Computed values

Crystal & Space group & Case & Functional & D(E) averaged from about 0.2 eV below to about 0.2 eV above E$_{F}$ [states/eV per atom] \\
\hline
PtPdGeSi & P21/m & (010) surface, 5.4 Å film & GGA-PBEsol & 0.463 \\